* AlBiCl₆ in R3̄: SevenNet-0 (machine-learned potential) formation energy per atom -1.26 eV/atom
* AgGe₂Te₃ in C2/c, +2% biaxial strain in the (010) plane, other dimensions held: DFT (LDA) density of states within about 0.4 eV of the Fermi energy 0.480 states/eV per atom
* Cu₂F₈Mg in I422: DFT (r2SCAN) median energy of optical excitations 4.042 eV
* GaGeMn₆ in P6̄m2: DFT (r2SCAN) bulk modulus 56 GPa
* Ba2IrPtSe6 in Fm-3m, at 6 GPa: PET-MAD-S 1.6 (machine-learned potential) atomic volume 24.1 Å³/atom
* AlGaNb2O8 in Cm, +1% uniaxial strain along [001]: TASK computed E_g 4.36 eV
* C8H20AsLiO4 in C2/c, at 3 GPa: LDA+SOC maximum site-projected spin moment 0.699 Bohr magnetons, largest orbital moment magnitude on any atom 0.013 Bohr magnetons
* AuIrMnV in Pmmm: PBEsol+DMFT computed E_g 0.00 eV
* lead molybdenum oxide (PbMoO₄) in I4₁/a, at 16 GPa: hybrid DFT (HSE06) electron band mass 0.88 m0
* GeLi₅ in R32: MACE-MPA-0 (machine-learned potential) formation energy per atom -0.22 eV/atom
* O₄OsRb₄ in C2/m: HSEsol magnetic moment 0.22 μ_B/atom
* Se₅TeW₃ in Cm: GFN1-xTB (tight binding) (remark: doubtful: it relaxed to a cell whose proportions differ from the given one's by over 8%) electron band mass 0.49 m0